Computed values

crystal; space group; method; remark; alloy formation enthalpy from the C2/m parent compounds YSc2In2N5 and YSc2Al2N5 [meV/atom]
Y2Sc4AlIn3N10; C2, No. 5; hybrid DFT (HSE06); doubtful: it includes the strain energy of another functional's geometry; 13.14